First-principles data

Q: What does r²SCAN+rVV10 with HSE06 band edges give for the magnesium telluride (10-10) [P6_3mc]/Ag2BaSnSe4(001) [I222] heterojunction?
A: The valence band offset of MgTe with respect to Ag2BaSnSe4 is -0.850 eV and the conduction band offset of MgTe with respect to Ag2BaSnSe4 is 1.39 eV.

Q: What does r²SCAN+rVV10 with HSE06 band edges give for the K3OI(100) [Pm-3m]/GST(0001) [P-3m1] heterojunction?
A: The valence band offset of K3OI with respect to Ge2Sb2Te5 is -0.265 eV and the conduction band offset of K3OI with respect to Ge2Sb2Te5 is 1.76 eV.

Task: estimate the r²SCAN+rVV10 with HSE06 band edges result for Fd-3m Gd2Ti2O7(100) on Cmc21 Si2N2O(110) (remark: 4f levels left out).
Answer: valence band offset of Gd2Ti2O7 with respect to Si2N2O 0.385 eV and conduction band offset of Gd2Ti2O7 with respect to Si2N2O -1.77 eV

Q: What does r²SCAN+rVV10 with HSE06 band edges give for the cesium fluoride (100) [Fm-3m]/germanium(100) [Fd-3m] heterojunction?
A: The valence band offset of CsF with respect to Ge is -5.05 eV and the conduction band offset of CsF with respect to Ge is 1.62 eV.

Task: estimate the r²SCAN+rVV10 with HSE06 band edges result for Cmc21 Y3GaO6(110) on Pnma YAlO3(001).
Answer: valence band offset of Y3GaO6 with respect to YAlO3 -0.00376 eV and conduction band offset of Y3GaO6 with respect to YAlO3 -1.93 eV

Q: What does r²SCAN+rVV10 with HSE06 band edges give for Fm-3m KF(100) on F-43m GaAs(100)?
A: The valence band offset of KF with respect to GaAs is -4.49 eV and the conduction band offset of KF with respect to GaAs is 2.60 eV.

Task: estimate the r²SCAN+rVV10 with HSE06 band edges result for the aluminum phosphide (110) [F-43m]/boron subarsenide (10-11) [R-3m] heterojunction.
Answer: valence band offset of AlP with respect to B6As 0.105 eV and conduction band offset of AlP with respect to B6As -1.02 eV

Q: What does r²SCAN+rVV10 with HSE06 band edges give for the scandium vanadate (101) [I4_1/amd]/Ga2AsP(001) [P-4m2] [zincblende (100)] heterojunction?
A: The valence band offset of ScVO4 with respect to Ga2AsP is -3.52 eV and the conduction band offset of ScVO4 with respect to Ga2AsP is -1.14 eV.

Task: estimate the r²SCAN+rVV10 with HSE06 band edges result for the AgScO2(01-12) [R-3m]/germanium(100) [Fd-3m] heterojunction.
Answer: valence band offset of AgScO2 with respect to Ge -2.36 eV and conduction band offset of AgScO2 with respect to Ge 0.494 eV

Task: estimate the r²SCAN+rVV10 with HSE06 band edges result for the cadmium sulfide (10-10) [P6_3mc]/barium zirconate (100) [Pm-3m] heterojunction.
Answer: valence band offset of CdS with respect to BaZrO3 0.629 eV and conduction band offset of CdS with respect to BaZrO3 -1.86 eV

Task: estimate the r²SCAN+rVV10 with HSE06 band edges result for the KYS2(0001) [R-3m]/tantalum(V) nitride (001) [Cmcm] heterojunction.
Answer: valence band offset of KYS2 with respect to Ta3N5 -0.0771 eV and conduction band offset of KYS2 with respect to Ta3N5 0.939 eV

Task: estimate the r²SCAN+rVV10 with HSE06 band edges result for I4/mmm Ba4As2O(001) on I-42d SiO2(001), fit 3.
Answer: valence band offset of Ba4As2O with respect to SiO2 6.07 eV and conduction band offset of Ba4As2O with respect to SiO2 -0.628 eV

Q: What does r²SCAN+rVV10 with HSE06 band edges give for the hafnium disulfide (0001) [P-3m1]/indium disilicate (010) [C2/m] heterojunction?
A: The valence band offset of HfS2 with respect to In2Si2O7 is 0.282 eV and the conduction band offset of HfS2 with respect to In2Si2O7 is -2.65 eV.

Task: estimate the r²SCAN+rVV10 with HSE06 band edges result for the RbHoS2(0001) [R-3m]/molybdenum ditelluride (0001) [P6_3/mmc] heterojunction (remark: 4f levels left out).
Answer: valence band offset of RbHoS2 with respect to MoTe2 0.722 eV and conduction band offset of RbHoS2 with respect to MoTe2 2.67 eV

Task: estimate the r²SCAN+rVV10 with HSE06 band edges result for the calcium pyroniobate (110) [Fd-3m]/cadmium selenide (110) [F-43m] heterojunction.
Answer: valence band offset of Ca2Nb2O7 with respect to CdSe -0.614 eV and conduction band offset of Ca2Nb2O7 with respect to CdSe 0.922 eV

Task: estimate the r²SCAN+rVV10 with HSE06 band edges result for the strontium bismuth tantalate (100) [Cmc2_1]/AlGaAs2(001) [P-4m2] [zincblende (100)] heterojunction.
Answer: valence band offset of SrBi2Ta2O9 with respect to AlGaAs2 -2.84 eV and conduction band offset of SrBi2Ta2O9 with respect to AlGaAs2 -0.851 eV

Q: What does r²SCAN+rVV10 with HSE06 band edges give for F-43m GaP(100) on Fm-3m SrO(100)?
A: The valence band offset of GaP with respect to SrO is 2.07 eV and the conduction band offset of GaP with respect to SrO is -0.491 eV.

Q: What does r²SCAN+rVV10 with HSE06 band edges give for the gallium phosphide (100) [F-43m]/Sr4As2O(001) [I4/mmm] heterojunction?
A: The valence band offset of GaP with respect to Sr4As2O is -0.553 eV and the conduction band offset of GaP with respect to Sr4As2O is -0.0880 eV.

Q: What does r²SCAN+rVV10 with HSE06 band edges give for the Ca4Sb2O(001) [I4/mmm]/calcium peroxide (001) [I4/mmm] heterojunction?
A: The valence band offset of Ca4Sb2O with respect to CaO2 is 2.44 eV and the conduction band offset of Ca4Sb2O with respect to CaO2 is -1.30 eV.

Q: What does r²SCAN+rVV10 with HSE06 band edges give for the Cu2CdSnTe4(101) [I-42m]/Zr3GeO8(101) [I-42m] heterojunction?
A: The valence band offset of Cu2CdSnTe4 with respect to Zr3GeO8 is 3.59 eV and the conduction band offset of Cu2CdSnTe4 with respect to Zr3GeO8 is -1.62 eV.

Q: What does r²SCAN+rVV10 with HSE06 band edges give for the potassium telluride (110) [Fm-3m]/germanium(110) [Fd-3m] heterojunction?
A: The valence band offset of K2Te with respect to Ge is -1.94 eV and the conduction band offset of K2Te with respect to Ge is 0.166 eV.

Q: What does r²SCAN+rVV10 with HSE06 band edges give for the BaMg2P2(0001) [P-3m1]/Sr3P4(010) [Fdd2] heterojunction?
A: The valence band offset of BaMg2P2 with respect to Sr3P4 is -0.163 eV and the conduction band offset of BaMg2P2 with respect to Sr3P4 is 0.0929 eV.

Q: What does r²SCAN+rVV10 with HSE06 band edges give for F-43m ZnS(110) on P42/mnm SnO2(110), fit 2?
A: The valence band offset of ZnS with respect to SnO2 is 1.36 eV and the conduction band offset of ZnS with respect to SnO2 is 1.91 eV.

Task: estimate the r²SCAN+rVV10 with HSE06 band edges result for the barium metasilicate (001) [P2_12_12_1]/germanium telluride (11-20) [R3m] heterojunction.
Answer: valence band offset of BaSiO3 with respect to GeTe -3.39 eV and conduction band offset of BaSiO3 with respect to GeTe 2.37 eV

Task: estimate the r²SCAN+rVV10 with HSE06 band edges result for the BST50(110) [I4mm] [perovskite (100)]/strontium titanate (100) [Pm-3m] heterojunction.
Answer: valence band offset of BaSrTi2O6 with respect to SrTiO3 0.134 eV and conduction band offset of BaSrTi2O6 with respect to SrTiO3 0.104 eV

Task: estimate the r²SCAN+rVV10 with HSE06 band edges result for the boron nitride (0001) [P6_3/mmc]/calcium fluoride (111) [Fm-3m] heterojunction.
Answer: valence band offset of BN with respect to CaF2 2.73 eV and conduction band offset of BN with respect to CaF2 -1.24 eV

Task: estimate the r²SCAN+rVV10 with HSE06 band edges result for the zirconia(101) [P4_2/nmc]/tungsten disulfide (0001) [P6_3/mmc] heterojunction.
Answer: valence band offset of ZrO2 with respect to WS2 -2.73 eV and conduction band offset of ZrO2 with respect to WS2 1.45 eV

Q: What does r²SCAN+rVV10 with HSE06 band edges give for the strontium sulfide (100) [Fm-3m]/barium titanate (010) [Amm2] heterojunction?
A: The valence band offset of SrS with respect to BaTiO3 is 1.24 eV and the conduction band offset of SrS with respect to BaTiO3 is 1.14 eV.

Task: estimate the r²SCAN+rVV10 with HSE06 band edges result for the strontium metasilicate (100) [C2/c]/terbium nitride (100) [Fm-3m] heterojunction, lattice match 2 (remark: 4f levels left out).
Answer: valence band offset of SrSiO3 with respect to TbN -4.09 eV and conduction band offset of SrSiO3 with respect to TbN 1.64 eV

Task: estimate the r²SCAN+rVV10 with HSE06 band edges result for P-62m CaP(10-10) on I-42d CuGaSe2(110).
Answer: valence band offset of CaP with respect to CuGaSe2 0.368 eV and conduction band offset of CaP with respect to CuGaSe2 0.0308 eV

Task: estimate the r²SCAN+rVV10 with HSE06 band edges result for the Rb2CaH4(001) [I4/mmm]/indium phosphide (110) [F-43m] heterojunction.
Answer: valence band offset of Rb2CaH4 with respect to InP -0.679 eV and conduction band offset of Rb2CaH4 with respect to InP 2.37 eV

Q: What does r²SCAN+rVV10 with HSE06 band edges give for the NbRuSb(100) [F-43m]/silicon(100) [Fd-3m] heterojunction, lattice match 2?
A: The valence band offset of NbRuSb with respect to Si is -0.231 eV and the conduction band offset of NbRuSb with respect to Si is -0.354 eV.